First-principles data

LAK ΔSCF on r2SCAN geometries run on TiN(111)/o-Hf0.5Zr0.5O2/TiN(111) capacitor, Zr atom (bonded to 5 O at 2.03 to 2.39 Å and 1 Ti at 3.63 Å; 2.7 Å into the orthorhombic Hf0.5Zr0.5O2 from the electrode's outer plane that the polarization points towards) in a stack (remark: atoms' shifts narrowly missed their lab check; one small model of the interface; the stack's own moments are left out; a final state screened by an electron from the metal, up to 1 eV under the poorly screened one; the oxide's binding energies are probably too high) finished: Zr 3d XPS binding energy difference (solid vs. Fermi level minus gas-phase ZrF4 vs. vacuum level) = -10.40 eV